{"formula": "reaction Ir(C2H4)2(Cp)* → Ir(cyclo[CCHCHCHCH])(C2H4)2* + H* on Ir(211)", "xc": "RPBE//rev-vdW-DF2", "remark": "this method puts whole depositions too far uphill; an adsorbate's ring lies on the surface, and has nearly left its metal", "reaction energy (each species adsorbed separately) [eV]": -0.68}
{"formula": "aqueous Ta-O scission with HF as the etching species (TaO(OH)₂-OTaO(OH)₂ cluster for Ta₂O₅)", "case": "2 additional explicit H₂O, etchant at 1 mol L⁻¹, path starting with binding of the new group at the metal center", "xc": "ωB97M-V/C-PCM//B3LYP-D4", "remark": "this method missed its lab check; the vibrations don't confirm a saddle; includes the metal's uptake of water; the metal may hold too few waters; forms with a further bridge, which can be much lower, were left out", "Gibbs energy of the second transition state relative to the separated reactants (Ta-O breaks, 25 °C) [kJ/mol]": -54.5}